Computed values

* Mo3Al [Pm-3n], silicon-on-aluminum substitution: DFT (PBEsol) (remark: not checked against measurements) relative formation energy of Si (most stable site = 0) under extreme Mo-rich conditions, at which a native defect forms at no energy cost 0.00 eV, relative formation energy of Si (most stable site = 0) under extreme Al-rich conditions, at which a native defect forms at no energy cost 0.00 eV, formation energy above that of the most favorable Si site, for chemical potentials at the middle of their allowed range 0.00 eV